First-principles data

amorphous In-Ga oxide (In:Ga = 3:1), O atom (of those within 4 Å) whose 1s level changes most at an O vacancy (charge +2) / r2SCAN with half a core hole (remark: such values missed their lab check; a learned potential made the glass; some sites aren't minima in HSE06; some sites include a lasting rearrangement of the glass) / SD (1σ) of the shift in O K-edge XANES centroid energy over 35 sites: 0.27 eV / defect-induced shift of the O K-edge XANES centroid for the same atom (mean of the 7 sites with 2 In + 1 Ga coordination): -0.02 eV / defect-induced shift of the O K-edge XANES centroid for the same atom (mean of the 6 sites with 2 In + 2 Ga coordination): -0.24 eV / ΔE_centroid(O K-edge), defect minus pristine at the same atom, mean of 6 sites bonded to 3 In: 0.00 eV / defect-induced shift of the O K-edge XANES centroid for the same atom (mean of the 6 sites with 3 In + 1 Ga coordination): -0.28 eV / ΔE_centroid(O K-edge), defect minus pristine at the same atom, mean of 8 sites bonded to 4 In: -0.27 eV